First-principles data

Al1 B2 N3 in #8 by DFT (PBE) → average volume per atom 9.1 Å³ per atom
GaAl5P5As in Cm by DFT (PBE) → ΔEf -0.57 eV atom⁻¹
InGaAs2 in P3m1, (11-20) surface, 10.5 Å film by DFT (PBE) → surface energy per unit area 0.38 J m-2
HfZrO4 in P-4m2, N substituting for O (10-fold site), 12.5% N by RPBE → calculated width of the largest electronic gap close to EF 1.534 eV, calculated HOMO-LUMO gap 0.394 eV